Simulation summary

crystal, case, functional, remark, binding energy (positive if bound) relative to a free F atom (Fermi level at the VBM of β-Ga2O3) [eV], binding energy (positive if bound) relative to a free F atom (Fermi level at mid-gap of β-Ga2O3) [eV], binding energy (positive if bound) relative to a free F atom (Fermi level at the CBM of β-Ga2O3) [eV]
an O vacancy with added F near the interface of amorphous Al2O3 on β-Ga2O3(-201), 3.1 Å into the amorphous Al2O3 from interface 1, r2SCAN, one site in one model; a lower structure may be missing; not checked against measurements, 3.38, 4.89, 6.40